Cs2TlAlH6 [Fm-3m] was studied in DD-r2SCANH with spin-orbit coupling, where its DD-r²SCANH direct–fundamental gap difference E_g,dir − E_g equals 0.42 eV.
NaH2SO4(HSO4) [P1, #1] was studied in DD-r2SCANH, where its DD-r²SCANH direct–fundamental gap difference E_g,dir − E_g equals 0.04 eV.